Calculated properties

| formula | method | remark | bond dissociation enthalpy (BDE) at 298 K [kJ/mol] |
|---|---|---|---|
| gas-phase reaction PtI4 → PtI3 + I | ωB97M(2)//PBE0-D3(BJ) | not checked against measurements; the program warned about an electronic state; a species has a lower, rearranged form | 124.8 |
| the gas-phase reaction SnH2Et2 → SnHEt2 + H | r2SCAN-D4//PBE0-D3(BJ) | - | 304.9 |
| the gas-phase reaction GaH2(nPr) → GaH2 + nPr | ωB97M-V//PBE0-D3(BJ) in PySCF | not checked against measurements | 300.9 |
| gas-phase reaction Ti(vinyl)(NMe2)3 → Ti(NMe2)3 + vinyl | r2SCAN-D4//PBE0-D3(BJ) | not checked against measurements | 303.7 |
| the gas-phase reaction ZnMeEt → ZnEt + Me | ωB97M(2)//PBE0-D3(BJ) | the same calculation in ωB97M-V missed its lab check | 310.3 |
| gas-phase reaction YCl3(PH3) → YCl3 + PH3 | ωB97M(2)//PBE0-D3(BJ) | not checked against measurements | 83.0 |
| gas-phase reaction ReCp(CO)2(N2) → ReCp(CO)(N2) + CO | r2SCAN-D4//PBE0-D3(BJ) | not checked against measurements; a ground state's spin is unsure | 302.8 |
| gas-phase reaction VCl3(NCO) → VCl3 + NCO | CCSD(T)//PBE0-D3(BJ) | not checked against measurements; the program warned about an electronic state | 333.4 |